Formula	System	Functional	Remark	Cl-Y distance of the target bond in the product [Å]
fluorinated bixbyite Y2O3(111), F areal density 3.1 × 10¹⁴ cm⁻²	ligand transfer F* + HCl → Cl* + HF, which hands Cl to a top Y atom (originally bonded to 3 O and 3 F), periodic surface cell, 1.94 nm² in area	r2SCAN+rVV10	the ligand ends on another atom	5.90